Relaxed structures from a DFT study of Nb substituting for Al at the Σ5 (310)[001] symmetric tilt grain boundary in CsCl-type RhAl

They can include metastable forms and reference structures, such as a clean host or a free molecule. Learned potentials proposed many of the starting structures, and made any amorphous part.

A slab (Al77NbRh78), relaxed in r2SCAN with the first 24 atoms held:
156
Lattice="8.9356 0 0 0 9.419 0 0 0 38.47" pbc="T T F"
Al 1.491 3.22 15.878
Al 4.47 3.22 15.878
Al 7.448 3.22 15.878
Rh 0.002 1.298 16.538
Rh 2.98 1.298 16.538
Rh 5.959 1.298 16.538
Al 1.491 6.065 16.52
Al 4.47 6.065 16.52
Al 7.448 6.065 16.52
Rh 0.002 4.334 17.822
Rh 2.98 4.334 17.822
Rh 5.959 4.334 17.822
Al 1.491 8.882 17.813
Al 4.47 8.882 17.813
Al 7.448 8.882 17.813
Rh 0.002 1.294 19.109
Rh 2.98 1.294 19.109
Rh 5.959 1.294 19.109
Al 1.491 6.041 19.126
Al 4.47 6.041 19.126
Al 7.448 6.041 19.126
Al 1.491 3.213 19.758
Al 4.47 3.213 19.758
Al 7.448 3.213 19.758
Al 1.492 3.184 6.507
Al 4.47 3.184 6.507
Al 7.449 3.184 6.507
Rh 0.002 1.374 7.342
Rh 2.981 1.374 7.342
Rh 5.959 1.374 7.342
Al 1.491 8.889 8.114
Al 4.469 8.889 8.114
Al 7.448 8.889 8.114
Rh 0.003 4.237 8.199
Rh 2.981 4.237 8.199
Rh 5.96 4.237 8.199
Al 1.491 2.373 9.122
Al 4.47 2.373 9.122
Al 7.448 2.373 9.122
Rh 0.001 7.11 9.134
Rh 2.979 7.11 9.134
Rh 5.958 7.11 9.134
Al 1.491 5.227 9.982
Al 4.47 5.227 9.982
Al 7.448 5.227 9.982
Rh 0.002 0.483 10.089
Rh 2.98 0.483 10.089
Rh 5.958 0.483 10.089
Al 1.491 7.981 10.946
Al 4.469 7.981 10.946
Al 7.448 7.981 10.946
Rh 0.002 3.311 11.01
Rh 2.981 3.311 11.01
Rh 5.959 3.311 11.01
Al 1.491 1.412 11.94
Al 4.469 1.413 11.94
Al 7.448 1.413 11.94
Rh 0.002 6.096 11.978
Rh 2.98 6.096 11.978
Rh 5.959 6.096 11.978
Al 1.491 4.203 12.873
Al 4.469 4.203 12.873
Al 7.448 4.203 12.873
Rh 0.001 8.922 12.862
Rh 2.98 8.922 12.862
Rh 5.958 8.922 12.862
Rh 0.001 2.344 13.82
Rh 2.98 2.344 13.82
Rh 5.958 2.344 13.82
Al 1.491 7.047 13.834
Al 4.469 7.047 13.834
Al 7.448 7.047 13.834
Al 1.491 0.436 14.751
Al 4.469 0.436 14.751
Al 7.448 0.436 14.751
Rh 0.002 5.09 14.783
Rh 2.98 5.09 14.783
Rh 5.959 5.09 14.783
Rh 0.002 7.951 15.737
Rh 2.981 7.951 15.737
Rh 5.959 7.951 15.736
Rh 0.001 7.935 19.904
Rh 2.979 7.935 19.904
Rh 5.958 7.935 19.904
Al 1.491 0.421 20.874
Al 4.469 0.421 20.874
Al 7.448 0.421 20.874
Rh 0.001 5.08 20.886
Rh 2.98 5.079 20.886
Rh 5.958 5.08 20.887
Rh 0.001 2.323 21.838
Rh 2.98 2.323 21.838
Rh 5.958 2.324 21.838
Al 1.491 7.029 21.796
Al 4.469 7.029 21.796
Al 7.448 7.029 21.796
Al 1.491 4.177 22.77
Al 4.469 4.177 22.771
Al 7.449 4.177 22.771
Rh 0.002 8.909 22.784
Rh 2.98 8.91 22.784
Rh 5.959 8.911 22.783
Al 1.491 1.39 23.691
Al 4.469 1.39 23.69
Al 7.448 1.391 23.69
Rh 0.003 6.088 23.701
Rh 2.979 6.088 23.701
Rh 5.959 6.087 23.7
Rh 0.003 3.265 24.659
Rh 2.98 3.265 24.659
Rh 5.959 3.264 24.658
Al 1.491 7.978 24.655
Al 4.469 7.977 24.653
Al 7.449 7.977 24.652
Rh 0.001 0.46 25.598
Rh 2.982 0.46 25.598
Rh 5.959 0.458 25.596
Al 1.491 5.157 25.601
Al 4.468 5.156 25.598
Al 7.45 5.156 25.598
Rh 5.959 7.048 26.523
Rh 0.001 7.052 26.536
Rh 2.981 7.052 26.536
Al 1.491 2.33 26.571
Al 4.472 2.334 26.562
Al 7.447 2.334 26.562
Rh 5.959 4.201 27.448
Rh 0.004 4.203 27.451
Rh 2.979 4.203 27.451
Al 1.492 8.974 27.492
Al 4.468 8.97 27.486
Al 7.45 8.97 27.486
Al 1.491 6.11 28.43
Al 4.473 6.09 28.413
Al 7.445 6.089 28.413
Rh 2.988 1.447 28.5
Rh 8.931 1.447 28.499
Rh 5.96 1.451 28.5
Rh 0.009 8.044 29.324
Rh 2.973 8.043 29.324
Rh 5.96 8.011 29.274
Al 1.491 3.34 29.482
Al 4.452 3.321 29.482
Al 7.466 3.321 29.482
Rh 0.002 5.232 30.204
Rh 2.981 5.233 30.204
Rh 5.959 5.185 30.187
Al 4.511 0.449 30.361
Al 7.408 0.45 30.361
Nb 1.491 0.427 30.547
Al 4.507 6.924 31.213
Al 7.412 6.924 31.213
Al 1.491 6.931 31.314
Rh 5.959 8.759 32.002
Rh 3.058 8.768 32.073
Rh 8.86 8.768 32.073

A slab (Al77NbRh78), relaxed in r2SCAN with the first 24 atoms held:
156
Lattice="8.9356 0 0 0 9.419 0 0 0 38.47" pbc="T T F"
Al 1.491 3.22 15.878
Al 4.47 3.22 15.878
Al 7.448 3.22 15.878
Rh 0.002 1.298 16.538
Rh 2.98 1.298 16.538
Rh 5.959 1.298 16.538
Al 1.491 6.065 16.52
Al 4.47 6.065 16.52
Al 7.448 6.065 16.52
Rh 0.002 4.334 17.822
Rh 2.98 4.334 17.822
Rh 5.959 4.334 17.822
Al 1.491 8.882 17.813
Al 4.47 8.882 17.813
Al 7.448 8.882 17.813
Rh 0.002 1.294 19.109
Rh 2.98 1.294 19.109
Rh 5.959 1.294 19.109
Al 1.491 6.041 19.126
Al 4.47 6.041 19.126
Al 7.448 6.041 19.126
Al 1.491 3.213 19.758
Al 4.47 3.213 19.758
Al 7.448 3.213 19.758
Al 1.492 3.242 6.512
Al 4.488 3.243 6.485
Al 7.43 3.242 6.484
Rh 2.999 1.416 7.318
Rh 5.959 1.41 7.32
Rh 8.919 1.416 7.317
Nb 1.49 8.871 8.047
Al 4.498 8.876 8.025
Al 7.419 8.876 8.024
Rh 2.991 4.271 8.199
Rh 5.96 4.261 8.197
Rh 8.928 4.271 8.198
Al 1.491 2.405 9.107
Al 4.487 2.397 9.114
Al 7.431 2.397 9.114
Rh 2.991 7.105 9.116
Rh 5.958 7.115 9.127
Rh 8.926 7.106 9.116
Rh 0 0.476 10.038
Rh 2.981 0.477 10.038
Al 1.491 5.222 9.995
Al 4.488 5.219 10
Al 7.43 5.219 10
Rh 5.958 0.494 10.071
Al 4.485 7.989 10.943
Al 7.432 7.988 10.943
Rh -0.001 3.304 11.008
Rh 2.983 3.304 11.008
Rh 5.959 3.311 11.019
Al 1.491 7.977 10.953
Al 1.491 1.408 11.922
Al 4.481 1.416 11.945
Al 7.436 1.416 11.945
Rh 2.983 6.096 11.969
Rh 5.959 6.099 11.982
Rh 8.935 6.096 11.969
Rh 2.982 8.927 12.845
Rh 8.935 8.927 12.844
Al 1.491 4.201 12.873
Al 4.468 4.205 12.88
Al 7.45 4.205 12.88
Rh 5.958 8.927 12.86
Rh 0.002 2.34 13.814
Rh 2.978 2.34 13.814
Rh 5.958 2.345 13.826
Al 1.491 7.048 13.832
Al 4.468 7.049 13.836
Al 7.449 7.049 13.836
Al 1.491 0.437 14.748
Al 4.468 0.436 14.753
Al 7.449 0.436 14.753
Rh 0.003 5.09 14.781
Rh 2.979 5.09 14.781
Rh 5.959 5.092 14.783
Rh 0.004 7.952 15.73
Rh 2.978 7.952 15.73
Rh 5.959 7.951 15.735
Rh 0.001 7.934 19.902
Rh 2.98 7.934 19.901
Rh 5.958 7.935 19.904
Al 1.491 0.421 20.873
Al 4.47 0.422 20.874
Al 7.447 0.422 20.874
Rh 0.001 5.079 20.887
Rh 2.98 5.079 20.886
Rh 5.958 5.079 20.887
Rh 0.001 2.323 21.837
Rh 2.979 2.323 21.837
Rh 5.958 2.323 21.838
Al 1.491 7.028 21.794
Al 4.47 7.028 21.795
Al 7.447 7.028 21.795
Al 1.491 4.175 22.772
Al 4.47 4.175 22.772
Al 7.448 4.175 22.772
Rh 0.002 8.909 22.78
Rh 2.98 8.909 22.78
Rh 5.959 8.91 22.781
Al 1.491 1.391 23.69
Al 4.469 1.391 23.69
Al 7.448 1.391 23.69
Rh 0.002 6.086 23.698
Rh 2.98 6.085 23.698
Rh 5.959 6.086 23.698
Al 1.491 7.977 24.649
Al 4.47 7.977 24.649
Al 7.448 7.977 24.649
Rh 0.002 3.262 24.662
Rh 2.98 3.262 24.662
Rh 5.959 3.262 24.662
Rh 0.001 0.46 25.595
Rh 2.98 0.46 25.595
Rh 5.958 0.46 25.596
Al 1.491 5.153 25.598
Al 4.469 5.153 25.598
Al 7.448 5.153 25.598
Rh 0.001 7.05 26.519
Rh 2.98 7.05 26.519
Rh 5.958 7.05 26.519
Al 1.491 2.331 26.576
Al 4.469 2.331 26.576
Al 7.448 2.331 26.576
Rh 0.001 4.205 27.451
Rh 2.98 4.205 27.451
Rh 5.958 4.205 27.452
Al 1.49 8.97 27.48
Al 4.469 8.97 27.481
Al 7.447 8.97 27.481
Al 1.49 6.104 28.411
Al 4.469 6.105 28.411
Al 7.447 6.105 28.411
Rh 0.002 1.449 28.512
Rh 2.98 1.449 28.512
Rh 5.959 1.449 28.512
Rh 0.001 8.019 29.274
Rh 2.98 8.019 29.274
Rh 5.958 8.019 29.274
Al 1.49 3.329 29.484
Al 4.469 3.329 29.484
Al 7.447 3.329 29.484
Rh 0.001 5.222 30.194
Rh 2.979 5.223 30.193
Rh 5.958 5.222 30.194
Al 1.491 0.412 30.343
Al 4.469 0.412 30.343
Al 7.448 0.412 30.343
Al 1.49 6.963 31.217
Al 4.469 6.963 31.217
Al 7.447 6.963 31.217
Rh 0.001 8.768 31.981
Rh 2.98 8.768 31.981
Rh 5.958 8.768 31.981
